DFT results

| Crystal | Symmetry | Case | Method | Remark | Result | lab value |
|---|---|---|---|---|---|---|
| WMo2STe3Se2 | Cm | -1.5% biaxial strain in the (001) plane | BEEF-vdW | - | ΔE vs. the undeformed cell 5.933 meV per atom; average in-plane stress (tensile positive) -2.516 GPa | - |
| ScAlN₂ (scandium aluminum nitride) | P4̄m2 | +1% (110) biaxial strain | HSE06+BSE | - | Eb^exc of the direct-exciton ground state 0.453 eV; n at 589 nm including e–h interaction 2.443 | - |
| PtO₂ (platinum oxide) | P3̄m1 | in the unit cell of NiO₂ | PET-MAD-S 1.6+D3(BJ) (machine-learned potential) | without LO-TO splitting | top zone-centre optical mode 688 1/cm | unstrained PtO2 (α, P-3m1): highest zone-centre phonon 560 cm⁻¹ (Eg, highest of Raman-active modes only, Raman scattering) |
| Mg₄SeTe₃ | I4̄2m | -1.6% (001) biaxial strain | r²SCAN | - | calculated E_gap 2.89 eV | - |